Computed values

## tetragonal HfNbSb [I4/mmm, #139]
DFT (r2SCAN) results
formation energy: -0.49 eV/atom